Calculated properties

r2SCAN shifted to the HSE06 gap gives trigonal AgCdGaF6 [P-31c] a direct absorption edge (α = 1 μm⁻¹) of 4.29 eV, a calculated absorption onset relative to the band gap of 0.62 eV, a direct absorption edge (α = 10 μm⁻¹) of 7.24 eV, a coefficient of direct absorption for 589 nm light of 0.00 per μm and an ideal solar cell efficiency η (thickness L = 0.5 μm, direct absorption) of 0.0 %.
r2SCAN+rVV10 gives monoclinic CsCrGeTe3 [P21/m] an average QTAIM charge of Cs of 0.77 e, an average QTAIM charge of Cr of 1.05 e, an average QTAIM charge of Ge of 0.30 e and an average QTAIM charge of Te of -0.70 e.
DFT-r2SCAN predicts that orthorhombic LiAcO2 [Cmcm] has a 6d-projected electron count per Ac site in the occupied bands of 1.1, a mean energy of the filled actinium 6d states measured from the valence band edge of -2.01 eV, a 5f-projected electron count per Ac site in the occupied bands of 0.4, a mean energy of the filled actinium 5f states measured from the valence band edge of -1.47 eV, a 2p-projected electron count per O site in the occupied bands of 4.9 and a mean energy of the filled oxygen 2p states measured from the valence band edge of -1.48 eV.
DFT-r2SCAN predicts that orthorhombic Mg3CuZn2 [Cmcm] has a V_zz(Cu) of -0.59 ×10²¹ V/m², an EFG asymmetry (Cu) of 0.60, an absolute value of the nuclear quadrupole coupling constant of copper of 3.12 MHz, a position of the highest-frequency peak in the copper NQR spectrum of 1.65 MHz, a V_zz(Zn) of -4.07 ×10²¹ V/m² and an EFG asymmetry (Zn) of 0.15.
DFT-r2SCAN predicts that hexagonal ordered Ba0.5Sr0.5Pd2In [P-6m2] has an absolute value of the nuclear quadrupole coupling constant of strontium of 51.8 MHz, a position of the highest-frequency peak in the strontium NQR spectrum of 8.63 MHz, a V_zz(In) of 19.9 ×10²¹ V/m², an EFG asymmetry (In) of 0.00, an absolute value of the nuclear quadrupole coupling constant of indium of 371 MHz and a position of the highest-frequency peak in the indium NQR spectrum of 61.9 MHz.
r2SCAN+rVV10 gives orthorhombic CuSbSe3 [Cmc21] a density of states at the Fermi level of 0.71 per eV per atom.
r2SCAN+rVV10 gives triclinic C6H5IN2O2 [P-1] a rigidity modulus of 7.9 GPa, a Young's modulus (Y) of 20.4 GPa, a transverse contraction ratio of 0.29, a volumetric mass density of 2.39 g/cc, a B of 12.7 GPa and a universal elastic anisotropy (A_U) of 7.4.
r2SCAN+SOC predicts that orthorhombic Rb4OTe [Cmcm] has a SOC-induced valence-band spin splitting of 0.00 meV, an α (VB spin splitting) of 0.00 eV Å, a spin splitting Δ_CB of 0.00 meV and a spin-splitting strength α in the conduction band of 0.00 eV Å.
DFT-r2SCAN predicts that tetragonal CoNi6Cu [P4/mmm] has a nearest-neighbour bond length d(Co–Ni) of 2.45 Å, a nearest-neighbour Ni–Ni distance of 2.45 Å and a nearest-neighbour bond length d(Ni–Cu) of 2.47 Å.
DFT-r2SCAN gives orthorhombic K2LiVO4 [Cmc21] a band gap E_g neglecting spin-orbit coupling (r2SCAN) of 4.35 eV.
r2SCAN+rVV10 gives triclinic USeBr [P-1] an average QTAIM charge of U of 1.89 e, an average QTAIM charge of Se of -1.19 e and an average QTAIM charge of Br of -0.71 e.
DFT-r2SCAN gives BaSr4In [P4/mmm] a bulk modulus B of 14 GPa.
r2SCAN+rVV10 gives monoclinic CuCrTe4 [C2/m] a formation energy of -0.18 eV/atom.
DFT-r2SCAN gives orthorhombic Hf3Rh2Si3 [Cmcm] a lightness in the CIE L*a*b* color space of 74, a CIE a* of 3, a b* value of 1 and a chroma in the CIE L*a*b* colour space of 3.
DFT-r2SCAN predicts that orthorhombic Ti2GaGe3 [Amm2] has a formation energy of -0.45 eV/atom.
DFT-r2SCAN gives rhombohedral Mg2Ni3Sb [R-3m] a lightness in the CIE L*a*b* color space of 77, a CIE a* of 5, a b* value of 3 and a chroma in the CIE L*a*b* colour space of 6.
DFT-r2SCAN predicts that La6InAl [P4/mmm] has a density of states at the Fermi level of 1.34 per eV per atom.
r2SCAN+rVV10 shifted to the HSE06 gap predicts that orthorhombic RbTl4Br5 [Immm] has a direct absorption edge (α = 1 μm⁻¹) of 3.20 eV, a calculated absorption onset relative to the band gap of 0.04 eV, a direct absorption edge (α = 10 μm⁻¹) of 3.89 eV, a coefficient of direct absorption for 589 nm light of 0.00 per μm and an ideal solar cell efficiency η (thickness L = 0.5 μm, direct absorption) of 2.7 %.
r2SCAN+rVV10 gives Th4BTe2Se [P2/m] a D(E_F) with spin-orbit interaction of 0.61 per eV per atom.
DFT-r2SCAN predicts that Hf2Zn2In [Cmmm] has a formation energy of -0.29 eV/atom.
DFT-r2SCAN predicts that orthorhombic RbCaAsO4 [Cmcm] has a formation energy of -2.23 eV/atom.
DFT-r2SCAN predicts that monoclinic ScHf3Si4 [Pm] has a ρλ figure of merit along the worst transport axis of 29.0 ×10⁻¹⁶ Ω m².
r2SCAN+rVV10 gives monoclinic Na2CaPuBr8 [P2/m] a local magnetic moment on Pu of 4.04 Bohr magnetons.
r2SCAN+U predicts that orthorhombic La4NiO8 [Cmmm] has a m*_h,a of 3.1 m₀, an effective hole mass along the crystallographic c axis of 6.7 m₀ and a b-axis hole mass m_h,b of 7.5 m₀.
DFT-r2SCAN predicts that rhombohedral YScTeS [R3m] (remark: metallic, and in good metals electrons carry most of the heat) has a bulk-to-shear modulus ratio of 1.61, a speed of longitudinal sound waves of 5.30 km s⁻¹, a transverse sound velocity of 3.09 km s⁻¹, a v_m of 3.43 km s⁻¹, a θ_D of 358 K and a κ_L,min of 0.79 W m⁻¹ K⁻¹.
r2SCAN+U gives monoclinic SrCuNiF6 [C2] an elastic stiffness C11 of 107 GPa, an elastic stiffness C12 of 55.8 GPa, an elastic stiffness C13 of 58.0 GPa, an elastic stiffness C22 of 119 GPa, an elastic stiffness C23 of 56.6 GPa and an elastic stiffness C33 of 86.8 GPa.
r2SCAN+rVV10 shifted to the HSE06 gap predicts that CeTeCl [P4/nmm] has a long-wavelength limit of the optical refractive index n_∞ of 2.79, an optical dielectric constant of 7.79, a refractive index at 589 nm of 3.04, an optical anisotropy Δn in the long-wavelength limit of 0.199, a birefringence Δn at 589 nm of 0.190 and a direct absorption edge (α = 1 μm⁻¹) of 1.37 eV.
DFT-r2SCAN predicts that tetragonal MoPd14Cu [P4/mmm] has a nearest-neighbour bond length d(Mo–Pd) of 2.69 Å, a nearest-neighbour bond length d(Pd–Cu) of 2.70 Å and a nearest-neighbour Pd–Pd distance of 2.70 Å.
r2SCAN+U predicts that BeFeGe2O6 [C2/c] has a 3d-projected electron count per Fe site in the occupied bands of 6.2, a mean energy of the filled iron 3d states measured from the valence band edge of -3.26 eV, a 4s-projected electron count per Ge site in the occupied bands of 0.5, a mean energy of the filled germanium 4s states measured from the valence band edge of -9.18 eV, a 4p-projected electron count per Ge site in the occupied bands of 1.0 and a mean energy of the filled germanium 4p states measured from the valence band edge of -5.96 eV.
DFT-HSE06 gives monoclinic Li3NpBr8 [C2/m] a calculated minimum vertical gap between the valence and conduction bands of 0.97 eV.
DFT-r2SCAN predicts that orthorhombic BaPd2Ga5 [Immm] has a free-carrier plasma energy without interband screening of 4.92 eV, a minimum unscreened ħω_p over polarizations of 4.08 eV, a lowest plasmon energy of 12.47 eV, a −Re(ε)/Im(ε) at a wavelength of 633 nm of 0.51, a solar absorptance α_s (opaque) of 33 % and a light transmittance τ_v of a 10 nm layer of 24 %.
r2SCAN+U gives Ca2MnPuO6 [R-3] an average Bader volume per Ca atom of 12.1 Å^3, an average Bader volume per Mn atom of 6.8 Å^3, an average Bader volume per Pu atom of 15.6 Å^3 and an average Bader volume per O atom of 13.3 Å^3.